First-principles data

1. MgCd4Se2Te3 in Cm: r²SCAN+rVV10 calculated widest gap in the density of states around EF 0.783 eV, calculated gap between the highest occupied and lowest unoccupied levels 0.783 eV
2. rhombohedral Ti3Si4C7 in R3m: PBEsol ΔEf -0.14 eV per atom